{"compound": "half-Heusler HfPtGe", "space_group": "F4̄3m", "method": "DFT-LDA", "theoretical electronic band gap [eV]": 0.9}
{"compound": "C14 YOs₂", "method": "TPSS", "mean density of states in a window of roughly ±0.4 eV centred on E_F [states/eV per atom]": 0.911}
{"compound": "ordered Si₀.₅Ge₀.₅", "space_group": "P3m1", "method": "GFN1-xTB (tight binding)", "C33 [GPa]": 146.2, "C44 [GPa]": 31.83}
{"compound": "ZnInAlS₄", "space_group": "I4̄", "method": "PET-MAD-S 1.6+D3(BJ) (machine-learned potential)", "bulk modulus B [GPa]": 48}
{"compound": "ReRu₂Si", "space_group": "Fm3̄m", "method": "GGA-PBEsol", "mean atomic volume [Å³ per atom]": 14}
{"compound": "diberyllium carbide (Be₂C)", "space_group": "Fm3̄m", "system": "uniaxial [110] strain of +3%", "method": "GGA-PBEsol", "density ρ [g/cm3]": 2.423, "mean nearest-neighbour (NN) spacing [Å]": 1.860, "d_min(C–first shell) [Å]": 1.860, "largest C–ligand distance in the first coordination shell [Å]": 1.908, "mean transverse strain ε_trans [%]": -0.272, "experimental value": "unstrained Be2C (Fm-3m): density = 2.44 g/cm³ (ceramic, true specific gravity)"}
{"compound": "CeCu₂SiGe", "space_group": "I4mm", "system": "under biaxial strain of +1.6% in the (100) plane, other dimensions fixed", "method": "GGA-PBEsol", "maximum spin magnetic moment on a single atom [Bohr magnetons]": 0.372, "mean in-plane stress σ_∥ (positive = tensile) [GPa]": 4.198}
{"compound": "NiAl3", "space_group": "R-3m", "method": "PET-OMat-S (machine-learned potential)", "formation enthalpy [eV per atom]": -0.2, "experimental value": "NiAl3 (ε, Pnma): formation enthalpy = -0.3905 eV/atom"}
{"compound": "NbTeSe", "system": "2D slab", "method": "GGA-PBEsol", "remark": "doubtful", "E_vac − E_F [eV]": 5.3}
{"compound": "indium triiodide (InI₃)", "system": "2D slab", "method": "DFT-LDA", "VBM depth below vacuum [eV]": 6.3}
{"compound": "CuInW₂O₈", "space_group": "P2", "method": "PBE+U", "remark": "doubtful", "conduction-band effective mass [m_e]": 2.41}
{"compound": "SnSi4C5", "space_group": "I-4m2", "method": "GFN1-xTB (tight binding)", "theoretical min. direct gap [eV]": 2.148}
{"compound": "Ru7Co", "space_group": "Amm2", "system": "-1% uniaxial strain along [001]", "method": "PET-OMat-S (machine-learned potential)", "total energy per atom referenced to zero strain [meV per atom]": 1.724, "axial stress under uniaxial loading (tensile positive) [GPa]": -4.246}
{"compound": "Ni₂P₂S₃Se₃", "space_group": "R3", "method": "rev-vdW-DF2", "mean atomic volume [Å³ per atom]": 19}
{"compound": "Zr₃Si₅C₈", "space_group": "P4̄", "system": "(100) in-plane biaxial strain of +0.5%", "method": "MS2", "harmonic mean of the directional hole effective masses [m_e]": 0.849, "total energy per atom referenced to zero strain [meV per atom]": 0.425, "mean in-plane stress σ_∥ (positive = tensile) [GPa]": 1.199}
{"compound": "cubic perovskite barium titanium oxide", "system": "(001) in-plane biaxial strain of -1.2%", "method": "GGA-PBE", "total energy per atom referenced to zero strain [meV per atom]": 3.945, "mean in-plane stress σ_∥ (positive = tensile) [GPa]": -3.921}
{"compound": "Ta₃Nb₄N₇", "space_group": "C2/m", "system": "at a pressure of 1.5 GPa", "method": "GGA-PBEsol", "mean atomic volume [Å³ per atom]": 10}
{"compound": "HfTaC₂", "space_group": "R3̄m", "method": "GGA-PBEsol", "density ρ [g/cm3]": 13.75, "mean nearest-neighbour (NN) spacing [Å]": 2.248, "unit-cell parameter a [Å]": 3.195, "c-axis length [Å]": 15.72, "avg. NN distance at the Hf site (6 neighbors) [Å]": 2.292, "experimental value": "Ta0.5Hf0.5C (alloy, rock salt, Fm-3m): density = 13.6 g/cm³ (X-ray diffraction)"}
{"compound": "hexagonal diamond Si", "space_group": "P63/mmc", "method": "GW (G0W0@PBE)", "theoretical min. direct gap [eV]": 1.583, "experimental value": "Si (Fd-3m): smallest direct gap = 3.5 eV (approximate value)"}
{"compound": "Ag2TaNbO6", "space_group": "R3", "method": "GGA-PBE", "harmonic mean of the directional hole effective masses [m_e]": 1.749}
{"compound": "β-BiI", "space_group": "C2/m", "system": "+1.2% biaxial strain in the (100) plane", "method": "r2SCAN+D3(BJ)", "remark": "doubtful", "harmonic mean of the directional hole effective masses [m_e]": 0.444}
{"compound": "SbAlP₂", "space_group": "R3m", "method": "GGA-PBEsol", "formation enthalpy [eV per atom]": 0.0}
{"compound": "Pb₂TiSnO₆", "space_group": "Pmm2", "system": "uniaxial [100] strain of -0.5%", "method": "MACE-MPA-0 (machine-learned potential)", "mean atomic volume [Å³ per atom]": 14}
{"compound": "diphosphorus triselenide (P₂Se₃)", "system": "2D slab, in-plane uniaxial ε = -1%, ⊥ shortest lattice translation", "method": "HSEsol", "theoretical min. direct gap [eV]": 2.889}